First-principles data

Formula	Symmetry	Case	Theory	Remark	Result
InGaZnO4	P2/m, monoclinic	Sn_In-Zn_Ga complex, ordered cation sublattice, most stable configuration taken separately for each charge state	DD-r²SCAN	the supercell may bias an open shell's anisotropy; not checked against measurements	strain derivative of the defect formation energy, dE_f/dε, for biaxial tension in the (001) plane, q = +1, E_F at the VBM 71 meV/%; strain derivative of the defect formation energy under uniaxial tension along [100], charge state +1, Fermi level at the VBM 11 meV/%
Y/Ta-codoped HfO2 in the antipolar Pbca phase, 6.25 cation% Y and 6.25 cation% Ta	-	zero stress, one Hf28Y2Ta2O64 special quasirandom structure (SQS)	r²SCAN+rVV10	-	effective number of nearest neighbors of Y 6.8; average bond distance of Y to its bonded neighbors 2.259 Å; effective number of nearest neighbors of Hf 6.8; average bond distance of Hf to its bonded neighbors 2.134 Å; effective number of nearest neighbors of Ta 6.8; average bond distance of Ta to its bonded neighbors 2.052 Å
2H-AlN	-	Va_N defect, charge +2, spin 1/2, about C3v symmetry, nucleus: Al with 4 N at 1.88 to 1.89 Å, 3.14 Å from the atom with the most spin	r²SCAN on HSE06 geometries	the isotropic part lacks core polarization	²⁷Al isotropic hyperfine coupling constant 10.2 MHz; ²⁷Al dipolar hyperfine coupling b (A_∥ = a_iso + 2b) 0.31 MHz
substitutional Al at a site 2.5 Å below the Cu(110) surface	-	-	r²SCAN+rVV10 on rescaled rev-vdW-DF2 geometries	the same calculation in rev-vdW-DF2 missed its lab check on pure metals	E_sub (Al replacing Cu, solid Al and Cu as references) -0.74 eV; impurity segregation energy, E(this site) − E(same site type 3.7 Å deep) -0.05 eV